Computed values

PBE predicts that Y3Si5/Si (1/3 Ga in plane 1, doping 2 × 10²⁰ cm⁻³) has an electron barrier height of 0.334 eV, a W_sep of 2.75 J m⁻², a depth of the Fermi energy within the bands of the slab itself of 0.00 eV and a base-10 logarithm of the contact resistivity to p-type material of -8.71 Ω cm².